Calculated properties

InRhZrMg (F-43m, No. 216), neutral zirconium monovacancy, 32-atom cell, from the pure elements
functional: DFT (PBEsol)
formation enthalpy: 0.37 eV

Ag₃PdSc₃O₈ (C2/m, No. 12), neutral oxygen monovacancy (next to 1 Ag, 1 Pd and 2 Sc), 30-atom cell, from the pure elements
functional: r2SCAN meta-GGA
formation enthalpy: 2.28 eV

BiSn₅Mg₆ (C2/m, No. 12), neutral tin monovacancy (site 1 of 3), 24-atom cell, from the pure elements
functional: HSE06 hybrid DFT
remark: doubtful: it includes the strain energy of another functional's geometry
formation enthalpy: 0.48 eV

Ga₄In₂PAs₅ (Cm, No. 8), neutral gallium monovacancy (site 3 of 4), 36-atom cell, from the pure elements
functional: r2SCAN meta-GGA
formation enthalpy: 3.96 eV

AlInBeSe₄ (I-4, No. 82), neutral beryllium monovacancy, 56-atom cell, from the pure elements
functional: r²SCAN+SOC
remark: doubtful: it includes the strain energy of another functional's geometry
formation enthalpy: 3.34 eV

Mo₄Nb₃Ta (Pmmm, No. 47), neutral molybdenum-on-niobium antisite defect (site 1 of 2), 32-atom cell, from the pure elements
functional: r2SCAN meta-GGA
formation enthalpy: 0.03 eV

InAu₃Sc₄ (R-3m, No. 166), neutral scandium-on-gold antisite defect (8-fold site), 32-atom cell, from the pure elements
functional: r²SCAN+SOC
formation enthalpy: 2.41 eV

Sn₂Pb₄Se₃Te₃ (P1, No. 1), neutral tellurium-on-selenium antisite defect (site 2 of 3), 24-atom cell, from the pure elements
functional: DFT (PBEsol)
formation enthalpy: 0.33 eV

Zn₅CdS₄Se₂ (Pm, No. 6), neutral selenium-on-sulfur antisite defect (site 3 of 4), 24-atom cell, from the pure elements
functional: BEEF-vdW
formation enthalpy: 0.32 eV

Zn₂CdMg₃O₆ (C222, No. 21), neutral fluorine at an interstitial site, 24-atom cell, from the pure elements
functional: r²SCAN+D3(BJ)
formation enthalpy: -0.29 eV

SnRh₂Y₅ (Fmmm, No. 69), neutral tin monovacancy, 32-atom cell, from the pure elements
functional: HSE06 hybrid DFT
remark: doubtful: it includes the strain energy of another functional's geometry
formation enthalpy: 2.62 eV

Sc3InAl2N6 (Pmmm), neutral Sc-on-In antisite, 48-atom cell, from the pure elements
functional: PET-OMat-S (machine-learned potential)
formation enthalpy: -4.74 eV

Al₃Ga₂BAs₆ (Pm, No. 6), neutral aluminum monovacancy (site 2 of 3), 24-atom cell, from the pure elements
functional: MS-PBEl
remark: doubtful: it includes the strain energy of another functional's geometry
formation enthalpy: 3.45 eV

GaCuMg₆O₈ (P4/mmm, No. 123), neutral magnesium monovacancy (site 1 of 3), 32-atom cell, from the pure elements
functional: DFT-LDA
remark: doubtful: it includes the strain energy of another functional's geometry
formation enthalpy: 5.02 eV

Ga6PAs4Sb (Pm), neutral Ga vacancy (next to 2 As, 1 P and 1 Sb), 24-atom cell, from the pure elements
functional: r2SCAN meta-GGA
remark: doubtful
formation enthalpy: 2.96 eV

ZnCdMgS₃ (Cm, No. 8), neutral sulfur monovacancy (next to 1 Cd, 2 Mg and 1 Zn), 36-atom cell, from the pure elements
functional: DFT (PBEsol)
formation enthalpy: 3.46 eV

Zn₅MgS₅Te (P3m1, No. 156), neutral zinc self-interstitial, 48-atom cell, from the pure elements
functional: r2SCAN meta-GGA
formation enthalpy: 2.11 eV

InPt₃La₂Ge₄ (P-4m2, No. 115), neutral germanium monovacancy (site 3 of 3), 30-atom cell, from the pure elements
functional: DFT (PBEsol)
formation enthalpy: 1.26 eV

NiPdPtFe (I-4m2, No. 119), neutral nickel-on-palladium antisite defect, 32-atom cell, from the pure elements
functional: DFT (PBEsol)
formation enthalpy: 0.04 eV

SnPdHf (P6₃mc, No. 186), neutral palladium monovacancy, 36-atom cell, from the pure elements
functional: r²SCAN+SOC
remark: doubtful: it includes the strain energy of another functional's geometry
formation enthalpy: 1.95 eV

Bi₂PbS₄ (R-3m, No. 166), neutral bismuth self-interstitial, 28-atom cell, from the pure elements
functional: r2SCAN meta-GGA
remark: doubtful: it includes the strain energy of another functional's geometry
formation enthalpy: 2.73 eV

ZrHf₃O₈ (Pm, No. 6), neutral zirconium monovacancy, 48-atom cell, from the pure elements
functional: r2SCAN meta-GGA
formation enthalpy: 16.07 eV

ZnCd₃S₄ (Amm2, No. 38), neutral zinc self-interstitial, 32-atom cell, from the pure elements
functional: PET-MAD-S 1.6 (machine-learned potential)
formation enthalpy: 2.41 eV

MnW₂B₂ (P4/mbm, No. 127), neutral oxygen at an interstitial site, 30-atom cell, from the pure elements
functional: DFT (PBEsol)
remark: not the ground state; doubtful: the cells may be in different spin or electronic states, so their differences needn't come from the stated change
formation enthalpy: 0.39 eV